DFT results

Calculations on La2PtSe [R-3m, rhombohedral] with DFT-PBEsol yield a lowest optical-branch frequency at the BZ center (negative for an imaginary mode) of 75.53 cm^-1. With DFT-PBEsol, we obtain for HgZn3S2Se2 [Pm] (+2% uniaxial strain along [100]) a lowest optical-branch frequency at the BZ center (negative for an imaginary mode) of 32.70 cm^-1. Calculations on Sc2BiSbO8 [Immm, orthorhombic] with DFT-PBEsol yield a lowest optical-branch frequency at the BZ center (negative for an imaginary mode) of 76.02 cm^-1. Calculations on chalcopyrite LiInTe2 (under biaxial strain of +1.6% in the (110) plane) with r²SCAN+D3(BJ) yield a lowest optical-branch frequency at the BZ center (negative for an imaginary mode) of 44.86 cm^-1, an average high-frequency dielectric constant of 6.440 and a n_avg (long-wavelength limit, mean over directions) of 2.538.